Relaxed structures from a DFT study of Al on B's site next to B on N's site in BN (P63/mmc); at the measured lattice

They can include metastable forms, forms that only their symmetry keeps from distorting, and reference structures, such as a clean host or a free molecule. Many lattices were held, and may come from another functional. Learned potentials proposed many of the starting structures, and made any amorphous part.

A supercell with the defect (1 Al, 84 B and 83 N atoms, charge +1, net moment 1 μB), relaxed in HSE06:
168
Lattice="-8.764 6.5056 -6.661 -8.764 6.5056 6.661 8.764 6.5056 -6.661" pbc="T T T"
N 0.05 11.611 -11.686
B -1.198 12.35 -11.68
N -1.188 13.782 -11.671
B -1.261 9.439 -8.408
B -6.271 9.394 -8.329
B -3.772 9.401 -8.347
B 1.251 9.399 -8.33
B 3.751 9.393 -8.33
N -5.014 10.117 -8.33
N -2.512 10.12 -8.342
N -0.01 10.119 -8.335
N 2.495 10.117 -8.324
B -5.017 11.567 -8.317
B -2.513 11.577 -8.316
B -0.007 11.576 -8.318
N -6.267 12.285 -8.311
N -3.763 12.288 -8.312
N -1.259 12.29 -8.316
B -6.269 13.731 -8.303
B -3.765 13.736 -8.312
B -1.26 13.738 -8.318
N -5.016 14.455 -8.31
N -2.512 14.458 -8.317
B -5.02 15.898 -8.311
N -6.27 16.621 -8.309
N -6.207 5.077 -5.014
N -3.701 5.093 -5.02
N -1.204 5.115 -5.011
N 1.288 5.137 -4.985
N 3.774 5.173 -4.971
N 6.287 5.174 -5.02
B -7.451 5.806 -5.029
B -4.953 5.804 -5.023
B -2.454 5.826 -5.019
B 0.041 5.85 -4.998
B 2.528 5.879 -4.979
B 5.035 5.881 -5.005
N -7.436 7.244 -5.029
N -4.937 7.248 -5.033
N -2.441 7.272 -5.034
N 0.053 7.296 -5.008
N 2.547 7.317 -4.987
N 5.052 7.311 -5
B -8.682 7.961 -5.012
B -6.183 7.964 -5.031
B -3.692 7.985 -5.029
B -1.195 8.008 -5.011
B 1.301 8.031 -4.993
B 3.804 8.03 -4.986
B 6.321 7.996 -5
N -8.664 9.392 -4.992
N -6.166 9.404 -5.035
N -3.678 9.429 -5.03
N -1.183 9.452 -5.017
N 1.317 9.475 -4.994
N 3.819 9.471 -4.979
B -9.911 10.09 -4.974
B -7.41 10.112 -5.026
B -4.925 10.144 -5.031
B -2.434 10.166 -5.016
B 0.065 10.187 -4.999
B 2.572 10.198 -4.987
N -9.875 11.516 -4.975
N -7.388 11.546 -5.026
N -4.916 11.589 -5.028
N -2.427 11.61 -5.012
N 0.072 11.63 -4.995
B -6.161 12.304 -5.023
B -3.677 12.326 -5.019
B -1.183 12.344 -4.998
N -6.176 13.752 -5.018
N -3.687 13.771 -5.018
N -1.193 13.787 -4.995
B -4.938 14.487 -5.019
B -2.445 14.503 -5.006
N -4.96 15.931 -5.005
B -6.222 16.641 -4.985
B -8.617 12.252 -4.926
B -7.434 14.453 -4.908
N -7.484 15.916 -4.92
B -8.737 16.676 -4.926
N -10.032 16.053 -4.772
N -8.615 13.654 -4.73
Al -10.019 14.452 -3.999
N -10.027 14.453 -2.007
B -11.314 13.71 -1.751
B -2.511 2.886 -1.681
B -0.008 2.886 -1.671
N -3.764 3.609 -1.685
N -1.259 3.609 -1.68
N 1.245 3.61 -1.666
B -6.267 5.06 -1.675
B -3.764 5.054 -1.706
B -1.258 5.054 -1.687
B 1.245 5.056 -1.656
N -7.52 5.782 -1.662
N -5.016 5.779 -1.696
N -2.512 5.775 -1.714
N -0.008 5.778 -1.656
B -7.519 7.23 -1.671
B -5.017 7.225 -1.708
B -2.514 7.222 -1.688
N -6.268 7.949 -1.688
N -3.766 7.948 -1.719
N -8.771 7.952 -1.661
B -11.278 9.395 -1.658
B -8.769 9.395 -1.66
B -6.264 9.394 -1.677
B -3.763 9.395 -1.692
N -12.529 10.117 -1.659
N -10.024 10.12 -1.663
N -7.518 10.118 -1.658
N -5.015 10.117 -1.68
N -2.512 10.115 -1.663
B -15.038 11.559 -1.658
B -12.539 11.555 -1.67
B -10.023 11.555 -1.679
B -7.509 11.557 -1.653
B -5.01 11.561 -1.665
B -2.51 11.562 -1.662
B -0.01 11.561 -1.651
N -13.782 12.284 -1.672
N -11.278 12.286 -1.7
N -8.771 12.286 -1.673
N -6.266 12.286 -1.653
N -3.763 12.285 -1.664
N -1.26 12.284 -1.659
B -13.793 13.726 -1.677
B -8.735 13.71 -1.743
B -6.257 13.727 -1.65
B -3.76 13.73 -1.663
B -1.26 13.729 -1.666
N -15.033 14.453 -1.67
N -12.53 14.453 -1.706
N -7.52 14.454 -1.665
N -5.015 14.453 -1.655
N -2.511 14.453 -1.67
B -0.007 7.223 -1.637
N -1.262 7.945 -1.632
N 1.243 7.946 -1.633
B -1.261 9.394 -1.642
B 1.241 9.392 -1.636
N -0.009 10.115 -1.638
B -2.595 7.205 1.097
B -2.328 5.682 1.496
B -3.802 8.176 1.469
N -3.664 5.11 1.632
B -4.926 5.864 1.628
N -4.968 7.327 1.623
B -12.473 10.154 1.65
N -2.431 2.927 1.676
B -3.682 3.656 1.674
N -6.178 5.142 1.667
B -7.444 5.854 1.674
N -7.463 7.299 1.685
B -8.717 8.015 1.677
B -6.232 8.039 1.677
N -11.219 9.442 1.653
N -8.723 9.46 1.672
N -6.235 9.485 1.685
N -3.763 9.564 1.666
B -9.974 10.174 1.66
B -7.486 10.198 1.68
B -5.015 10.252 1.692
B -2.486 10.262 1.716
N -7.521 5.778 5.001
B -7.524 7.223 4.996
N -8.772 7.947 4.994
